DFT results

| crystal | symmetry | theory | remark | formation energy [eV per atom] | expt. |
|---|---|---|---|---|---|
| Bi2FeAlO6 | P4/mmm | GGA-PBEsol | - | -1.61 | - |
| HfTi3NbN5 | I4mm | LDA | doubtful: it includes the strain energy of another functional's geometry | -2.01 | - |
| Rb2LiSbI6 | Fm-3m | LDA | - | -1.49 | - |
| RuCoPtNi | Pmm2 | GGA-PBEsol | - | 0.04 | - |
| CsCl-type HgLi | Pm-3m, no. 221 | MS2 | doubtful: it includes the strain energy of another functional's geometry | -0.42 | formation enthalpy = -20.8 kcal/mol |
| trigonal Ga3In3B2N8 | P3m1, no. 156 | MACE-MPA-0 (machine-learned potential) | - | -0.06 | - |
| orthorhombic AuCoHfLa | Amm2, no. 38 | GGA-PBEsol | - | -0.29 | - |
| SiGe | I-4m2 | PET-OMAD-S (machine-learned potential) | - | 0.22 | - |
| trigonal Zn3SeTe2 | P-3m1, no. 164 | GGA-PBEsol | - | -0.23 | - |
| orthorhombic Ge2NCl | Pmn2_1, no. 31 | rev-vdW-DF2 | - | -0.26 | - |
| WMoGeSi3 | Pm | GGA-PBEsol | - | -0.42 | - |
| orthorhombic SnNiCuPd | Pmm2, no. 25 | PET-OMat-S (machine-learned potential) | - | -0.20 | - |